Computed values

DFT (r2SCAN) gives Y3Mg9Rh2 (Immm) a volume-normalised absorption cross-section of a small spherical particle in water over 400–700 nm of 24 μm²/μm³ and a volume-normalised absorption cross-section of a small spherical particle in water over 700–1350 nm of 5.2 μm²/μm³. DFT (r2SCAN) gives Au₃InSb₂ (I4/mmm) a volume-normalised absorption cross-section of a small spherical particle in water over 400–700 nm of 7.7 μm²/μm³ and a volume-normalised absorption cross-section of a small spherical particle in water over 700–1350 nm of 2.1 μm²/μm³.